TiO2(001) [Pnma], 4.5 Å film / HSEsol / electron affinity 3.80 eV [experiment: TiO2 (rutile, P42/mnm): electron affinity = 4 eV (single crystal, derived from Au barrier height, assuming effective mass 9 m0, Au Schottky barrier)]
AlAgS2(100) [Pna21], 9.9 Å film / PBEsol / electron affinity 4.26 eV
ScLaO3(11-20) [P-6m2], 11.9 Å film / PBEsol / electron affinity 4.07 eV
ordered Cd0.6Hg0.4Se(11-20) [R3m], 6.5 Å film / HSEsol / electron affinity 4.18 eV
PbMgSSe(11-20) [P-6m2], 6.0 Å film / SCAN / electron affinity 4.34 eV
Bi2CdK4(11-20) [R-3m], 15.2 Å film / N12-SX / electron affinity 2.32 eV
Al2GeSe [I-42d], (110) surface, 10.1 Å film / HSE06 / electron affinity 4.29 eV
CdZn2Se3 [P21/m], sheet, 1 layer / optPBE-vdW / electron affinity 4.16 eV
BiTlRbCs, (010) film, about 9 Å thick (on the ordered crystal's own axes), with K for the outermost Rb / r2SCAN / electron affinity 2.00 eV
Zn2Hg2MgTe5(100) [I-4m2], 6.7 Å film / r2SCAN / electron affinity 3.97 eV
Sn2Ge3Se4Te(010) [Cm], 8.2 Å film / HISS+SOC / electron affinity 3.82 eV
AuRbC2(110) [P4/mmm], 15.8 Å film / PBEsol / electron affinity 2.92 eV
Ga2AlN2P [Imm2], (100) surface, 8.5 Å film / PBEsol+D3(BJ) / electron affinity 3.86 eV
Ga5InTe4S2 [Cm], sheet, 3 layers / rVV10 (remark: doubtful) / electron affinity 4.62 eV
Sn4HfS9Se, neutral selenium on the sulfur site (site 3 of 9) in a sheet, 30-atom cell / HSE06 / electron affinity 5.37 eV
CuLa3O6, (110) film, about 10 Å thick (on the ordered crystal's own axes), with Se for the outermost O / WC / electron affinity 5.13 eV